At the WC level, the (10-10) surface of Y$_2$SnC (#194) (6.2 Å slab) (remark: doubtful: it includes the strain energy of another functional's geometry) shows a surface energy per unit area of 1.4 J/m2. At the HSE03 level, the (110) surface of CaYRh$_2$ (#123) (4.8 Å slab) (remark: doubtful: it includes the strain energy of another functional's geometry) shows a surface energy per unit area of 1.1 J/m2. According to HSE06 hybrid DFT, the (110) surface of TaRuO$_4$ (#109) (7.2 Å slab) (remark: doubtful: it includes the strain energy of another functional's geometry) has a surface energy per unit area of 1.4 J/m2. At the HISS level, the (100) surface of SrCuSF (P4/nmm) (17.5 Å film) (remark: doubtful: it includes the strain energy of another functional's geometry) shows a surface energy per unit area of 0.7 J/m2. According to MACE-MPA-0 (machine-learned potential), the (11-20) surface of BaSrZnAl (R3m) (6.7 Å film) has a surface energy per unit area of 0.5 J/m2. At the DFT (PBEsol) level, the (100) surface of KCaAs (P4/nmm) (12.7 Å film) shows a surface energy per unit area of 0.5 J/m2. At the DFT-LDA level, the (11-20) surface of KBiSeTe (#160) (8.7 Å slab) (remark: doubtful: it includes the strain energy of another functional's geometry) shows a surface energy per unit area of 0.4 J/m2. According to HISS+SOC, the (001) surface of Nb$_2$RhAu$_2$ (#71) (14.3 Å slab) (remark: doubtful: it includes the strain energy of another functional's geometry) has a surface energy per unit area of 1.9 J/m2. At the rVV10 level, the (100) surface of YbGa2Al2 (I4/mmm) (8.3 Å film) (remark: doubtful: it includes the strain energy of another functional's geometry) shows a surface energy per unit area of 0.9 J/m2. At the r2SCAN meta-GGA level, the (11-20) surface of Al$_5$P$_2$AsSb$_2$ (#160) (6.1 Å slab) shows a surface energy per unit area of 0.8 J/m2. At the DFT (PBEsol) level, the (11-20) surface of RuPt (P-6m2) (8.2 Å film) shows a surface energy per unit area of 2.7 J/m2. According to DFT (PBEsol), the (110) surface of rutile-type molybdenum dioxide (3.5 Å slab) has a surface energy per unit area of 1.7 J/m2. At the TM level, the (10-10) surface of MoCr$_2$ (#194) (12.4 Å slab) (remark: doubtful: it includes the strain energy of another functional's geometry) shows a surface energy per unit area of 3.5 J/m2. At the DFT-LDA level, the (100) surface of VPtGa (#107) (9.7 Å slab) (remark: doubtful: it includes the strain energy of another functional's geometry) shows a surface energy per unit area of 2.4 J/m2. At the HSE06 hybrid DFT level, the (100) surface of Au2Sn (I4/mmm) (13.0 Å film) (remark: doubtful: it includes the strain energy of another functional's geometry) shows a surface energy per unit area of 0.7 J/m2. At the r2SCAN+SOC level, the (001) surface of Ti$_5$Mo (#2) (19.8 Å slab) shows a surface energy per unit area of 2.0 J/m2. At the rMS-RPBEl level, Y5AuTe4 (001) (I4/m) (9.1 Å slab) (remark: doubtful: it includes the strain energy of another functional's geometry) shows a surface energy per unit area of 0.5 J/m2. According to PET-OMat-S (machine-learned potential), the (11-20) surface of Ba$_2$AgCu (#160) (4.6 Å slab) has a surface energy per unit area of 0.4 J/m2. According to HSE06 hybrid DFT, the (101) surface of Fe$_4$Pt$_5$Ni (#123) (10.6 Å slab) (remark: doubtful: it includes the strain energy of another functional's geometry) has a surface energy per unit area of 1.9 J/m2. According to MACE-MPA-0 (machine-learned potential), the (100) surface of TaNi$_4$Ga (#12) (6.4 Å slab) has a surface energy per unit area of 1.8 J/m2. At the WC level, the (10-10) surface of Zr$_2$N (#164) (14.1 Å slab) (remark: doubtful: it includes the strain energy of another functional's geometry) shows a surface energy per unit area of 2.4 J/m2. At the HSE06 hybrid DFT level, the (100) surface of VPd2NiGe2 (P21/m) (6.2 Å film) (remark: doubtful: it includes the strain energy of another functional's geometry) shows a surface energy per unit area of 1.0 J/m2. According to r2SCAN+SOC, the (010) surface of Nb$_2$CuSi$_2$ (#71) (12.9 Å slab) (remark: doubtful: it includes the strain energy of another functional's geometry) has a surface energy per unit area of 2.2 J/m2. At the DFT (PBEsol) level, the (100) surface of PtPd$_2$Ag$_6$ (#12) (12.7 Å slab) shows a surface energy per unit area of 1.4 J/m2.